DFT results

Formula  System  Theory  Hirshfeld atomic charge of La [e]  Lowest Hirshfeld (stockholder) charge at any one chlorine centre [e]  Most positive Cl net atomic charge by Hirshfeld partitioning [e]  Hirshfeld group charge of t-BuNH [e]
gaseous LaCl2(NHtBu)  name: (tert-butylamido)dichlorolanthanum  ωB97X-D3(BJ)  0.89  -0.37  -0.36  -0.17